According to ωB97M-V/SMD//B3LYP-D4, the third transition state in the aqueous cleavage of the Zn-O bond of Zn(OH)(H2O)2-OZn(OH)(H2O)2 (a cluster model of an oxide of In, Ga, Zn or Sn, such as IGZO or ITO) by HF2⁻ (3 further explicit waters, etchant at 1 mol/L, a path on which the metal first binds the new group; at this point: Zn-O forms and Zn-O breaks) has a WBI(Zn–O_leaving) of 0.05, a net atomic charge of the zinc centre from intrinsic atomic orbitals of 1.57 e, a net atomic charge of the leaving O from IAO population analysis of -1.05 e and a Wiberg bond order (WBO) of the forming zinc–oxygen bond of 0.08.